1. IrTi2Si2 in P4/mbm, (100) slab, d_slab = 9.1 Å: GGA-PBEsol electron work function 4.3 eV
2. CrP2 (chromium diphosphide), slab model of the (100) surface, thickness ~7 Å, W replacing the outermost Cr atoms: HSE06 electron work function 4.6 eV
3. Ga4PtY in Cmcm, (110) slab, d_slab = 12.2 Å: HSE06 electron work function 3.8 eV
4. SnGa2Mn2 in P-3m1, (10-10) slab, d_slab = 3.8 Å: GGA-PBEsol electron work function 4.3 eV
5. TaPt2 in I4/mmm, (001) surface, 12.6 Å film: HSE06 electron work function 5.5 eV
6. ZnCa3 in Pnma, (100) slab, d_slab = 7.9 Å: N12 electron work function 2.4 eV
7. Al5Ni2Rh2Ir in R3m, (11-20) slab, d_slab = 4.2 Å: HSE12s electron work function 4.9 eV
8. Au4PdCa5, slab model of the (110) surface, thickness ~8 Å, Li replacing the outermost Au atoms: GGA-PBEsol electron work function 3.2 eV
9. ZrSnSe4, sheet: vdW-DF3-opt2 (remark: doubtful) electron work function 6.0 eV
10. CuNiCo5 in R3m, (11-20) slab, d_slab = 6.1 Å: r2SCAN+rVV10 electron work function 4.5 eV
11. Ca2Cu3 in P-3m1, (11-20) surface, 8.2 Å film: r2SCAN+rVV10 electron work function 3.4 eV
12. Zn3Cu2Sc2 in C2/m, (100) slab, d_slab = 12.5 Å: r2SCAN+D3(BJ) electron work function 3.5 eV
13. InCoSc3 in P63/mmc, (10-10) slab, d_slab = 11.8 Å: r2SCAN+rVV10 electron work function 3.4 eV
14. LuB2C in Pbam, (100) slab, d_slab = 13.3 Å: LDA electron work function 3.6 eV
15. V2O3 (vanadium sesquioxide) in C2/m, (100) slab, d_slab = 19.9 Å: r²SCAN electron work function 5.0 eV; vs experiment: V2O3 (R-3c): work function = 4.9 eV (photoemission spectroscopy)
16. FeTi2 in I4/mmm, (110) slab, d_slab = 10.4 Å: GGA-PBEsol electron work function 4.2 eV
17. delta-Ni2Al3, (11-20) slab, d_slab = 4.0 Å: r²SCAN electron work function 4.6 eV
18. Sc4NiCu2Ga in R-3m, (11-20) surface, 9.1 Å film: r2SCAN+rVV10 electron work function 3.7 eV
19. AlY8 in I4/mmm, (110) slab, d_slab = 14.8 Å: GGA-PBEsol electron work function 3.1 eV
20. Ni3Te2Se4 in C2/m, (110) slab, d_slab = 3.6 Å: SOGGA electron work function 4.7 eV
21. MoV8 in I4/mmm, (101) slab, d_slab = 8.5 Å: N12 electron work function 3.5 eV
22. NiPdSr2As4 in Amm2, (010) slab, d_slab = 11.1 Å: vdW-DF3-opt2 electron work function 3.9 eV
23. WO2F2, sheet: LDA electron work function 9.3 eV
24. GaSr2SbP in P21/m, (010) slab, d_slab = 6.6 Å: r²SCAN electron work function 3.6 eV
25. SnInSr2 in Fm-3m, (110) slab, d_slab = 8.5 Å: HSE06 electron work function 3.3 eV
26. In2Sc2S in R-3m, (11-20) slab, d_slab = 7.0 Å: LDA electron work function 3.6 eV
27. Pd3La3Ge in Imm2, (010) slab, d_slab = 10.8 Å: r²SCAN electron work function 3.2 eV
28. ScZrSe, (101) film, about 10 Å thick (on the ordered crystal's own axes), with Y for the outermost Sc: r²SCAN electron work function 3.2 eV
29. MgAg8In2 in C2/m, (110) surface, 8.1 Å film: LDA electron work function 4.2 eV
30. Ni3PtSi4 in P21/m, (010) slab, d_slab = 6.8 Å: r2SCAN+rVV10 electron work function 4.9 eV
31. TiZrMg2, slab model of the (110) surface, ~8 Å thick: LDA electron work function 3.8 eV
32. NiPtCo2 in I4/mmm, (100) slab, d_slab = 7.2 Å: r²SCAN electron work function 4.8 eV